Calculated properties

Within PBEsol, a rutile TiO2 supercell (8 formula units) with 2 La and 1 W substituting for Ti atoms (most stable configuration found, fully relaxed cell, P1 symmetry, parent rutile axes a ≤ b, monodomain response at 0 K and fixed strain) (remark: the same calculation in r2SCAN+rVV10 missed its lab check; the rutile cell is partly reconstructed; undoped rutile TiO2 comes out much too soft) is found to have a lowest principal static dielectric constant of 15.6, a middle eigenvalue of the static dielectric tensor of 21.7 and a highest principal value of the static permittivity tensor of 44.4.
Hf-substituted rutile TiO2 (1 Hf_Ti per 8-f.u. cell) (single-domain (110) film, -2% epitaxial strain, C2/m phase, parent rutile axes a ≤ b, T = 0 K, fixed strain) was studied in r2SCAN+rVV10 with PBEsol's Born charges and ε∞ (remark: this method missed its lab check; for one orientation of the dopants; undoped rutile TiO2 comes out much too soft), where its lowest principal static dielectric constant equals 76.4, its middle eigenvalue of the static dielectric tensor equals 94.8 and its highest principal value of the static permittivity tensor equals 168.
Si-substituted rutile TiO2 (1 Si_Ti per 8-f.u. cell) (fully strained epitaxial (101) film on SnO2, P1 phase, ideal rutile axes, monodomain, T = 0 K, fixed strain) was studied in r2SCAN+rVV10 with PBEsol's Born charges and ε∞ (remark: this method missed its lab check; the cell is polar, so this may be a frozen ferroelectric's response; undoped rutile TiO2 comes out much too soft), where its lowest principal static dielectric constant equals 50.9, its middle eigenvalue of the static dielectric tensor equals 80.3 and its highest principal value of the static permittivity tensor equals 114.
a (111) superlattice of perovskite SrTiO3 and CaTiO3 (3 and 1 cation planes in turn, stress-free, space group R3, pseudocubic axes a ≤ b ≤ c, single domain at 0 K and fixed strain) was studied in PBEsol (remark: the same calculation in r2SCAN+rVV10 missed its lab check; functionals disagree over twofold along one direction; functionals disagree on how polar it is; the cell is polar, so this may be a frozen ferroelectric's response; omits the quantum motion that keeps real SrTiO3 non-polar), where its lowest principal static dielectric constant equals 84.6, its middle eigenvalue of the static dielectric tensor equals 131 and its highest principal value of the static permittivity tensor equals 134.
RP-phase Ca3Ti2O7 ((001) film at 0% biaxial strain, space group Cmc21, the ideal Ruddlesden-Popper cell's axes a ≤ b, single domain at 0 K and fixed strain) was studied in PBEsol (remark: the same calculation in r2SCAN+rVV10 missed its lab check; the cell is polar, so this may be a frozen ferroelectric's response), where its lowest principal static dielectric constant equals 26.8, its middle eigenvalue of the static dielectric tensor equals 89.3 and its highest principal value of the static permittivity tensor equals 108.
Within PBEsol, perovskite SrTiO3 with 1 Sr replaced by Cd in a supercell of 8 formula units (stress-free, space group C2, pseudocubic axes a ≤ b ≤ c, single domain at 0 K and fixed strain) (remark: the same calculation in r2SCAN+rVV10 missed its lab check; a very soft mode makes the permittivity uncertain along one axis; functionals disagree on whether it's polar; the cell is polar, so this may be a frozen ferroelectric's response; omits the quantum motion that keeps real SrTiO3 non-polar) is found to have a lowest principal static dielectric constant of 130, a middle eigenvalue of the static dielectric tensor of 239 and a highest principal value of the static permittivity tensor of 620.
Within r2SCAN+rVV10 with PBEsol's Born charges and ε∞, TiO2 (anatase, 8 f.u. cell, 4 Te in place of Ti) (one SQS supercell relaxed to zero stress, P1 symmetry, parent anatase axes, a ≤ b, clamped single-domain response at 0 K) (remark: this method missed its lab check; the anatase cell is partly reconstructed; functionals give different forms of the anatase cell; the cell is polar, so this may be a frozen ferroelectric's response) is found to have a lowest principal static dielectric constant of 21.1, a middle eigenvalue of the static dielectric tensor of 25.4 and a highest principal value of the static permittivity tensor of 45.1.
perovskite SrTiO3 with 2 Y for Ti and 1 O vacancy in 8 formula units (lowest arrangement found, stress-free, space group P1, pseudocubic axes a ≤ b ≤ c, single domain at 0 K and fixed strain) was studied in r2SCAN+rVV10 with PBEsol's Born charges and ε∞ (remark: this method missed its lab check; the cell is polar, so this may be a frozen ferroelectric's response; omits the quantum motion that keeps real SrTiO3 non-polar), where its lowest principal static dielectric constant equals 24.7, its middle eigenvalue of the static dielectric tensor equals 30.5 and its highest principal value of the static permittivity tensor equals 35.2.